Computed values

We ran SevenNet-l3i5+D3(BJ) (machine-learned potential) on S$_{2}$Se$_{4}$Sn$_{3}$ (P3m1, #156) (+1% uniaxial strain along [0001], other dimensions held) (remark: without LO-TO splitting) and found that its highest Γ-point phonon frequency is 297 cm^-1.
We ran GGA-PBEsol on Ruddlesden-Popper Sr3Fe2O6 (I4/mmm) (+3% shear strain between [001] and [110]) (remark: not the ground state; without LO-TO splitting) and found that its highest Γ-point phonon frequency is 562 cm^-1.
We ran GGA-PBEsol on Al$_{2}$BaO$_{4}$ (Ama2, #40) (remark: without LO-TO splitting) and found that its highest Γ-point phonon frequency is 920 cm^-1.
We ran r²SCAN on Cd$_{3}$Mg$_{2}$Se$_{3}$Te$_{2}$ (R3m, #160) (-1.2% uniaxial strain along [0001]) (remark: without LO-TO splitting) and found that its highest Γ-point phonon frequency is 317 cm^-1.
We ran r²SCAN on BrIP$_{2}$Sr$_{4}$ (R-3m, #166) (remark: without LO-TO splitting) and found that its highest Γ-point phonon frequency is 270 cm^-1.
We ran EAM (force field) on Ag$_{3}$Cu (Pm-3m, #221) (remark: without LO-TO splitting) and found that its highest Γ-point phonon frequency is 187 cm^-1.
When Cr3C (Immm) is calculated with MACE-MPA-0 (machine-learned potential) (remark: without LO-TO splitting), the highest Γ-point phonon frequency is 589 cm^-1.
We ran GGA-PBEsol on Al$_{2}$HfZn (I4/mmm, #139) (remark: without LO-TO splitting) and found that its highest Γ-point phonon frequency is 291 cm^-1.
When beta-ZrSi (Cmcm) (+3% biaxial strain in the (010) plane) is calculated with HISS (remark: without LO-TO splitting), the highest Γ-point phonon frequency is 363 cm^-1.
We ran rigid-ion Morse (force field) on O$_{8}$Sc$_{4}$Ti (C2/m, #12) (remark: doubtful: it relaxed to a cell whose proportions differ from the given one's by over 8%; without LO-TO splitting) and found that its highest Γ-point phonon frequency is 852 cm^-1.
We ran r2SCAN+D4 on SrLi2O2 (I41/amd) (remark: without LO-TO splitting) and found that its highest Γ-point phonon frequency is 769 cm^-1.
When AgAl$_{3}$Ti$_{2}$ (Cmmm, #65) is calculated with GGA-PBEsol (remark: without LO-TO splitting), the highest Γ-point phonon frequency is 337 cm^-1.
When P$_{2}$Sn$_{2}$Te$_{5}$ (P-3m1, #164) is calculated with BEEF-vdW (remark: without LO-TO splitting), the highest Γ-point phonon frequency is 232 cm^-1.
We ran r²SCAN on Si$_{3}$Sn$_{2}$ (R-3m, #166) (remark: without LO-TO splitting) and found that its highest Γ-point phonon frequency is 478 cm^-1.
When Pt$_{3}$Se$_{4}$Te$_{2}$ (P3m1, #156) (at 1 GPa) is calculated with rVV10 (remark: without LO-TO splitting), the highest Γ-point phonon frequency is 198 cm^-1.
When AgW$_{5}$ (Cmmm, #65) (+2% biaxial strain in the (001) plane) is calculated with GGA-PBEsol (remark: without LO-TO splitting), the highest Γ-point phonon frequency is 202 cm^-1.